r²SCAN gives V4SiTe4S4 [F-43m] an average electron effective mass of 1.60 m_e.
r²SCAN gives orthorhombic Co₄Pt [Imma] a magnetic moment at the Pt site of 0.35 μB.